Calculated properties

crystal; space group; system; method; result; expt.
HfGeO4 (hafnium germanate); Cmmm; -; DD-r²SCANH; calculated smallest direct gap 4.208 eV; -
RbN3 (rubidium azide); P4/mmm; -; DFT-LDA; calculated smallest direct gap 3.661 eV; -
Cd3STe4Zn2; Cm; (010) plane strained biaxially by -3.6%, remaining dimensions unchanged; HISS; "calculated smallest direct gap 2.305 eV; energy relative to the unstrained cell 30.37 meV/atom; mean in-plane stress, positive in tension -4.842 GPa"; -
PtSSe; R-3m; [1-100]–[0001] shear strain: +5.4%; HSE06+D3(BJ); "calculated smallest direct gap 1.245 eV; energy relative to the unstrained cell 2.188 meV/atom; shear stress 0.448 GPa"; -
Sr2Ge (distrontium germanide); Fm-3m; [111] axis strained by -1.5%, remaining dimensions unchanged; GLLB-SC; calculated smallest direct gap 1.076 eV; -
LiI (lithium iodide); P-3m1; -; RS-DDH; calculated smallest direct gap 6.452 eV; LiI (rock salt, Fm-3m): band gap 6.1 eV (mostly low-temperature values)
wurtzite zinc monoselenide; -; ε_[1-100] = +2%, uniaxial; HSE06 hybrid DFT; calculated smallest direct gap 2.392 eV; unstrained ZnSe (wurtzite, P63mc): band gap 2.8 eV
CsPbBr3; Cmcm; +2.4% biaxial strain in the (010) plane; HSE06 hybrid DFT; calculated smallest direct gap 3.599 eV; -
Se8Sr6Zr; Fm-3m; lattice parameters set to Ca6ZrSe8 values; DFT-LDA; calculated smallest direct gap 1.462 eV; -
Hg4SSe2Te; Pmm2; -; HISS; calculated smallest direct gap 0.157 eV; -
rock-salt BaO; Fm-3m; -0.5% biaxial strain in the (001) plane; TASK; calculated smallest direct gap 3.287 eV; unstrained BaO (NaCl type, Fm-3m): smallest direct gap 3.98 eV (single crystal, 2 K, direct gap at X point)
CdTa2O6 (cadmium metatantalate); C2/m; -; HSE06 hybrid DFT; calculated smallest direct gap 5.459 eV; -
Cs2AgAs; Cmcm; -; GGA-PBEsol; calculated smallest direct gap 0.963 eV; -
CdHf2Mg2O8Zn; Imm2; lattice parameters set to Mg2ZnCdPt2O8 values; HSE06 hybrid DFT; calculated smallest direct gap 4.948 eV; -
As5Ga6Sb; P-4m2; lattice parameters set to Al6As5Sb values; B3PW91; calculated smallest direct gap 1.217 eV; -
N7Sc4Y3; R3m; -; r²SCAN+SOC; calculated smallest direct gap 1.043 eV; -